ScInBr6 (R3) by a fit to the RPA's screening (on r2SCAN's bands) -> inverse range of the screening 1.20 Å⁻¹
LiSrSb (Pnma) by a fit to the RPA's screening (on r2SCAN's bands) -> inverse range of the screening 1.14 Å⁻¹
Sr$_3$Cd$_3$Sb$_4$ (I$\bar{4}$3d) by a fit to the RPA's screening (on r2SCAN's bands) -> inverse range of the screening 1.18 Å⁻¹
CsAlS2 (C2/c) by a fit to the RPA's screening (on r2SCAN's bands) -> inverse range of the screening 1.19 Å⁻¹
LiAsTe$_2$ (R$\bar{3}$m) by a fit to the RPA's screening (on r2SCAN's bands) -> inverse range of the screening 1.16 Å⁻¹
K$_2$Ga$_2$As$_2$O$_7$ (P$\bar{3}$m1) by a fit to the RPA's screening (on r2SCAN's bands) -> inverse range of the screening 1.31 Å⁻¹
Hg3SbS4Cl (R3m) by a fit to the RPA's screening (on r2SCAN's bands) -> inverse range of the screening 1.22 Å⁻¹
InAlN$_2$ (Pna2$_1$) by a fit to the RPA's screening (on r2SCAN's bands) -> inverse range of the screening 1.36 Å⁻¹